DFT results

Compound  Space group  Functional  Result
Zn2Au4Pd3  Immm, no. 71  r2SCAN meta-GGA  mean net atomic charge of Pd from Bader analysis -0.15 e; mean net atomic charge of Au from Bader analysis -0.16 e; mean net atomic charge of Zn from Bader analysis 0.54 e
Ti4NbIr3  Pmmm  r2SCAN meta-GGA  mean net atomic charge of Ti from Bader analysis 1.37 e; mean net atomic charge of Nb from Bader analysis -0.24 e; mean net atomic charge of Ir from Bader analysis -1.75 e
CaNiAsH2  P63/mmc  r2SCAN meta-GGA  mean net atomic charge of Ca from Bader analysis 1.46 e; mean net atomic charge of Ni from Bader analysis 0.00 e; mean net atomic charge of As from Bader analysis -0.68 e; mean net atomic charge of H from Bader analysis -0.39 e
Rb2LiHgBr5  Cmc21  r2SCAN+rVV10  mean net atomic charge of Rb from Bader analysis 0.84 e; mean net atomic charge of Li from Bader analysis 0.90 e; mean net atomic charge of Hg from Bader analysis 0.77 e; mean net atomic charge of Br from Bader analysis -0.67 e